Calculated properties

BeO (10-10) (P63mc, hexagonal) (wurtzite, 18.7 Å thick slab, relaxed (1×1) surface cell, cleaved between planes 1.56 Å apart, each face terminated by Be and O, O atom 0.64 Å below the topmost atom) was studied in r2SCAN, where its out-of-plane displacement Δz from the bulk site (positive outward) equals 0.09 Å, its in-plane shift Δr∥ from the bulk lattice site equals 0.37 Å, its net Bader charge equals -1.74 e and its closest O-Be contact equals 1.564 Å. A kink in the step along [1-11] on the (110) surface of Ta (Im-3m, cubic) (kinked (11 7 -2) surface without reconstruction, kink separation 7.6 Å, terraces of width 9.0 Å, 13-coordinate tantalum atom counting bonds up to 3.41 Å) was studied in PBEsol, where its outward relaxation perpendicular to the vicinal surface relative to the bulk-terminated position equals -0.10 Å, its mean bond-length relaxation (d − d_bulk)/d_bulk equals -1.1 % and its centroid of the occupied d-projected DOS with respect to EF equals -1.85 eV. Within PBEsol, the open step along [11-2] on the Ti-ended (111) surface of TiN (Fm-3m) (unreconstructed, one layer high, from the vicinal (7 11 9) surface with terraces 13.4 Å wide, lowest-energy edge termination in PBEsol at midway chemical potentials, whose least coordinated atom is Ti with 3 neighbours, with 1 more N atom per period than the crystal and its terraces would have, for the Ti atom with 5 neighbours within 2.53 Å) is found to have an outward relaxation perpendicular to the vicinal surface relative to the bulk-terminated position of -0.06 Å, a mean bond-length relaxation (d − d_bulk)/d_bulk of -1.4 % and a centroid of the occupied d-projected DOS with respect to EF of -3.31 eV.